{"compound": "hexagonal La₂O₃", "system": "lanthanum-site yttrium paired with lanthanum-site aluminum, charge +1, spin 1/2, about C1 symmetry, nucleus: La with 7 O at 2.34 to 2.84 Å, 4.62 Å from the atom with the most spin", "method": "HSE06", "remark": "a lower, rearranged state exists", "net spin on the atom (in its Voronoi cell) [electrons]": 0.003, "net p spin on the atom (in its PAW sphere) [electrons]": 0.002}
{"compound": "Nb₃Al", "space_group": "Pm3̄n", "system": "free-standing [100] NW (diameter 0.59 nm), Al₂Nb₆ per period, 8 atoms in total", "method": "RPBE on rescaled r2SCAN geometries", "remark": "functionals differ widely on its moments", "density of states at the Fermi level [states/(eV atom)]": 1.19}
{"compound": "interstitial O near the interface of Al2O3 on Si(001)", "system": "0.5 Å into the amorphous Al2O3 from interface 2, the lower (001) face of Si against Al2O3, bonded to 2 Si at charge 0, bonded to 3 Al at charge -2", "method": "HSE06", "remark": "one site in one model; shallow levels aren't counted; includes a wider rearrangement of the stack; the defect moves or rebonds away from this site; its depth differs with its charge", "stable charge with the Fermi level at the VBM of Si [e]": 0.00, "stable charge with the Fermi level at the CBM of Si [e]": -2}
{"compound": "amorphous InGaZnO₄ slab bearing 6.9 OH per square nanometer of surface", "system": "band of the W-F stretch of F bonded to W (the highest in wavenumber of 3 such; one mode per cell) at the reacting site before the step O-WF5* + H2O → O-WF4(OH)* + HF (earlier: WF6 binds at O-H and loses F as HF), cell covering 1.2 square nanometres", "method": "r2SCAN+rVV10", "remark": "not checked against measurements; one small patch, and a learned potential made the glass", "infrared intensity (per cell, field normal to the surface) [km/mol]": 71}
{"compound": "reaction Ru(C2H4)Cp(CO)2* → RuCp(CO)2* + C2H4* on Ru(0001)", "method": "harmonic transition-state theory on r2SCAN+rVV10//rev-vdW-DF2", "remark": "the same calculation in rev-vdW-DF2 missed its lab check on barriers; the path may rise further; only an estimate, as no saddle converged", "log10 of the backward rate constant in s⁻¹ (300 °C, per site at unit coverages)": 6.3}
{"compound": "bare β-Ga2O3(010)", "system": "Si atom (in H8NSi3; bonded to 3 H and N; Si-N 1.78 Å) of reacted trisilylamine (split into H8NSi3 (on Ga and O) and H (on Ga)), coverage 0.73 per nm²", "method": "PBEsol ΔSCF on r2SCAN+rVV10 geometries", "remark": "not checked against measurements; the surface is metastable, as it has a lower form; other products may be lower", "core-level Si 2p3/2 binding-energy shift (relative to Si bonded to 3 H and N in gaseous SiH3(NSi2H6)) [eV]": 0.65}
{"compound": "beta-Si₃N₄", "system": "silicon-site carbon paired with silicon-site boron, spin magnetic moments of 1 and 0 μB in charge states 0 and -1, respectively, metastable in charge state -1", "method": "r2SCAN", "remark": "the pair isn't bound at some charges; from an extrapolated curve; such values missed their lab check", "relaxation energy (charge 0, from the geometry of charge -1) [eV]": 0.75, "Huang Rhys factor (charge 0, from the geometry of charge -1)": 11}
{"compound": "bare, unpassivated (1̄11) surface of the monoclinic polymorph of HfO₂", "system": "F atom (bonded to Cl, and to Hf of the surface; F-Cl 1.85 Å, F-surface Hf 2.29 Å) of intact adsorbed ClF3, adsorption density 0.76 nm⁻²", "method": "PBEsol ΔSCF on r2SCAN+rVV10 geometries", "remark": "its lab check passed, but had no case like this; at best metastable, as a reacted form is lower; less sure, as electrons probably drifted into a level that the hole pulls down", "core-level F 1s binding energy (from the vacuum level of the adsorbate-free surface, calibrated to one measured line) [eV]": 690.34}
{"compound": "dissociation of adsorbed cyclo[C(CHCH₃)CH(O)CHCHCH] into cyclo[C(CHCH₂)CH(O)CHCHCH]* and H* on Rh(100)", "method": "RPBE//rev-vdW-DF2", "remark": "not checked against measurements", "reaction energy (each species adsorbed separately) [eV]": -0.16}
{"compound": "hydroxylated α-cristobalite SiO₂(101) (single silanols, 4.9 OH/nm²)", "system": "gain peak (mostly the umbrella of CH3 bonded to C) in the infrared difference spectrum (after less before, reacting groups only, field normal to the surface, 20 cm-1 line width) of the step O-SiMe3* + [AlMe2(OiPr)]2 → O-Al2Me3(OiPr)2* + SiMe4 (earlier: SiMe3(NMe2) binds at O-H and loses NMe2 as HNMe2), cell covering 1.6 square nanometres", "method": "r2SCAN+rVV10", "remark": "not checked against measurements; the product may have lower forms", "infrared intensity gained (per cell, as that of one line of the same height) [km/mol]": 16}
{"compound": "N_O point defect close to the interface of amorphous Al₂O₃ on amorphous In₃GaZn₂O₈", "system": "6.9 Å from interface 1 in a-In₃GaZn₂O₈, coordinated by 1 Ga, 1 In and 2 Zn", "method": "HSE06", "remark": "one site in one model; the glass itself may hold the carrier; includes a wider rearrangement of the stack; not converged with the cell's size; this method missed its lab check; includes rebonding", "mass-weighted displacement ΔQ between the charge states (+3/-1) [amu^½ Å]": 34.1}
{"compound": "hydrogen-transfer step H₂O₂* + Me-amd* → OOH* + HMe-amd* over Co(0001)", "system": "HMe-amd: N,N'-dimethylacetamidine, Me-amd: N,N'-dimethylacetamidinate", "method": "rev-vdW-DF2", "remark": "this method missed its lab check; a reactant or product has no intact minimum", "activation barrier from the separately adsorbed reactants [eV]": 0.08}
{"compound": "cubic Y₂O₃", "space_group": "Ia3̄", "system": "yttrium-site hafnium paired with yttrium-site aluminum, charge -1, on the Y site with 6 O at 2.25 to 2.33 Å and the Y site with 6 O at 2.28 Å, atom: Hf with 6 O at 1.97 to 2.21 Å, part of the defect", "method": "r2SCAN", "Bader charge of Hf (ground state) [e]": 2.59}
{"compound": "Nb at the Σ3 (112)[1-10] symmetric tilt grain boundary in fcc Ir", "system": "substituting for Ir 1.4 Å from the boundary plane, one solute atom per 0.72 nm²", "method": "r2SCAN", "remark": "this method missed its lab check", "segregation energy from a substitutional site in bulk Ir (negative if bound) [eV]": 0.22}
{"compound": "the reactant complex of the gas-phase ligand exchange WO2Cl2 + Al(C2H5)3 → WO2(C2H5)Cl + Al(C2H5)2Cl", "system": "singlet", "method": "PBE0-D3(BJ)//ωB97X-D3(BJ)", "remark": "not checked against measurements", "enthalpy at 298 K relative to the separated reactants [kJ/mol]": -67.2}
{"compound": "Ta₂AlC", "space_group": "P6₃/mmc", "system": "chlorine trapped by the carbon vacancy, Cl coordinated by 6 Ta and 6 C", "method": "r2SCAN", "remark": "not checked against measurements; a site further from the vacancy may bind it more", "binding energy of interstitial Cl to the vacancy (positive if they attract, without zero-point energy) [eV]": -1.12, "binding energy of interstitial Cl to the vacancy (positive if they attract, with zero-point energy) [eV]": -1.13}
{"compound": "short-circuited capacitor of tetragonal P4mm KNbO₃(001) with TiN(001) electrodes", "system": "16 cation planes thick, ending in NbO2 below and KO above, rock-salt TiN strained to fit the film, started as one domain, polarized toward the top interface, polarity named as it started, planes counted from the interface that the polarization points away from", "method": "r2SCAN+rVV10", "remark": "not checked against measurements; the electrode is strained by up to 6.0%; the film split into two opposed domains, so its polarization and field are only means", "density of states at the Fermi level in cation plane 1 [per eV per cation]": 0.45, "density of states at the Fermi level in cation plane 2 [per eV per cation]": 0.0050, "density of states at the Fermi level in cation plane 3 [per eV per cation]": 0.39, "density of states at the Fermi level in cation plane 4 [per eV per cation]": 0.0056, "density of states at the Fermi level in cation plane 5 [per eV per cation]": 0.48, "density of states at the Fermi level in cation plane 6 [per eV per cation]": 0.0081}
{"compound": "F⁻ attack on a TaO(OH)₂-OTaO(OH)₂ cluster representing Ta₂O₅ with Ta–O bond rupture in aqueous medium", "system": "3 additional explicit water molecules, 1 M etchant, pathway in which the metal first binds the incoming group", "method": "PBE0-D3(BJ)/SMD//B3LYP-D4", "remark": "this method missed its lab check; includes the metal's uptake of water; the metal may hold too few waters; forms with a further bridge, which can be much lower, were left out", "Gibbs energy of the reactant complex relative to the separated reactants (25 °C) [kJ/mol]": -47.2, "Gibbs energy of the first transition state relative to the separated reactants (Ta-F forms, 25 °C) [kJ/mol]": -36.5, "Gibbs energy of the intermediate relative to the separated reactants (with the bond whole and a new group other than water on the metal, 25 °C) [kJ/mol]": -88.0, "Gibbs energy of the second transition state relative to the separated reactants (Ta-O breaks, 25 °C) [kJ/mol]": -31.5}
{"compound": "a shorted capacitor of polar (Pca21) HfO2 (001) between W(110) electrodes", "system": "8 cation planes thick, bcc W strained to fit the film, abrupt single-domain model, polarization counted from cubic fluorite, with 1/2 H added for each outermost cation at its top interface, polarized toward the top interface", "method": "r2SCAN+rVV10", "remark": "the same calculation in HSE06 missed its lab check", "electron barrier (interface that the polarization points away from) [eV]": 1.87, "electron barrier (interface that the polarization points toward) [eV]": 2.20, "hole barrier (interface that the polarization points away from) [eV]": 3.11, "hole barrier (interface that the polarization points toward) [eV]": 2.78}
{"compound": "electrochemical reduction of [Sn(HPO₄)(OH)₃(H₂O)₂]⁻(aq) to [Sn(HPO₄)(OH)(H₂O)]⁻(aq) + 3 H₂O by 2 e⁻ and 2 H⁺", "system": "ligand, in any protonation state: phosphate", "method": "r2SCAN-D4/SMD//B3LYP-D4 with no outer waters", "remark": "the same calculation in ωB97M-V/SMD missed its lab check; the method's mean absolute error on like measurements is 0.26 V", "standard reduction potential vs SHE [V]": 0.21}
{"compound": "F-43m CdTe host with phosphorus incorporated at 3.12% of the tellurium lattice positions (4.5×10²⁰ cm⁻³)", "system": "neutral dopant superlattice, r2SCAN+rVV10 cell parameters of the undoped host", "method": "r2SCAN", "remark": "not checked against measurements", "change from spin-orbit coupling in the Fermi level's depth in the band (undoped host with as many holes in rigid bands) [eV]": 0.107}
{"compound": "a-InGaO (In:Ga = 1:1)", "system": "O atom (bonded to 1 In and 2 Ga; 3.32 Å from the defect) at interstitial H (charge -1; as a hydroxyl; nearest metals In at 2.4 Å, Ga at 2.4 Å, Ga at 2.5 Å, Ga at 2.8 Å and Ga at 3.1 Å)", "method": "LAK on r2SCAN geometries", "remark": "such values missed their lab check; a learned potential made the glass; it may ionize in a larger cell; metals trap two of the electrons, and in HSE06 such forms are almost never as stable as charge +1", "quadrupole coupling C_Q of ¹⁷O [MHz]": 5.32}
{"compound": "the reaction AlH(acac)* → Al(acac)* + H* on Al/Cu-terminated θ-CuAl2(101)", "system": "acac: acetylacetonate", "method": "rev-vdW-DF2", "remark": "this method puts whole depositions too far uphill", "reaction energy (each species adsorbed separately) [eV]": 0.38}
{"compound": "amorphous In-Ga oxide (In:Ga = 1:2)", "system": "Ga atom (bonded to 4 O; 3.52 Å from the defect) at interstitial H (charge +1; as a hydroxyl; nearest metals Ga at 2.4 Å, In at 2.6 Å, In at 2.7 Å, In at 3.0 Å and Ga at 3.1 Å)", "method": "r2SCAN", "remark": "such values missed their lab check; a learned potential made the glass", "quadrupole coupling C_Q of ⁷¹Ga [MHz]": -8.1, "field-gradient asymmetry η": 0.19}